Computed values

r2SCAN on HSE06 geometries predicts that In on Ga's site next to Li on Ga's site in β-Ga2O3 (space group C2/m) (charge -1, spin 1/2, on the Ga site with 4 O at a mean 1.84 Å and the Ga site with 6 O at a mean 2.00 Å, about C1 symmetry, nucleus: Ga with 6 O at 1.84 to 2.12 Å, 4.21 Å from the atom with the most spin) has a ⁶⁹Ga quadrupole coupling constant of -23.6 MHz and a net spin within the atom's Voronoi cell of 0.000 electrons.